First-principles data

CoInNi intermetallic [P3m1] / PBEsol / density of states within about 0.4 eV of the Fermi level 1.219 states/eV per atom / largest spin moment on one atom 1.528 μB
BaMnPbSb [Imm2] / vdW-DF-cx / net magnetic moment 0.0 μB per atom